First-principles data

(010) ZrTiNbN₃ surface (Imm2, No. 44), 8.9 Å film; PBE; workfunction 2.66 eV
(010) TiWAl₄ surface (Amm2, No. 38), 5.8 Å film; r²SCAN+SOC (remark: doubtful: it includes the strain energy of another functional's geometry); surface energy 1.93 J m⁻²
(100) HfWNi₄ surface (C2/m, No. 12), 15.6 Å film; PBE (remark: doubtful: it includes the strain energy of another functional's geometry); surface energy 2.59 J m⁻²
SnPtS₂Se₂ (P3m1, No. 156); PBE+D3(BJ) (remark: doubtful); unit-cell parameter c 10.67 Å
ordered Mg₀.₂₅Cd₀.₅Zn₀.₂₅Te₀.₇₅S₀.₂₅ (P1, No. 1); PBEsol; mean interatomic distance between sulfur and its 4 nearest neighbouring atoms 2.484 Å
Ti₃GeO₈ (C2/m, No. 12); PBEsol; mean interatomic distance between titanium and its 6 nearest neighbouring atoms 1.954 Å
BaGaAu₄ (P6/mmm, No. 191); r2SCAN; volumetric mass density 11.74 g/cc; mean nearest-neighbour distance 2.903 Å; lattice constant a 4.689 Å; unit-cell parameter c 7.388 Å; mean interatomic distance between gallium and its 7 nearest neighbouring atoms 3.075 Å; mean interatomic distance between gold and its 7 nearest neighbouring atoms 2.895 Å
CsSbO₂ (C2/c, No. 15); LAK (remark: doubtful: it includes the strain energy of another functional's geometry); formation energy from the elements -1.75 eV atom⁻¹
(0001) Hg₃Li surface (P6₃/mmc, No. 194), 4.8 Å film; PBEsol (remark: doubtful); average DOS within approximately ±0.2 eV of the Fermi level 0.606 states/eV per atom
Hf₂ZrCN (R3m, No. 160); r2SCAN; average DOS within approximately ±0.2 eV of the Fermi level 0.677 states/eV per atom
Ge₂P₂Te (P3̄m1, No. 164), two-dimensional structure, 2 layers; PBE+D3(BJ); workfunction 5.04 eV
CsRbFCl (P4mm), (110) surface, 12.6 Å film; BLYP; E_vac − E_VBM 5.67 eV